DFT results

Calculations on ZrVMo2N4 (P2/m) (P2/m order with 22% unlike pairs) with HSE06 (remark: doubtful: it includes the strain energy of another functional's geometry) yield a total energy with respect to the P2/m configuration with 44% unlike-atom pairs of 8.445 meV per atom.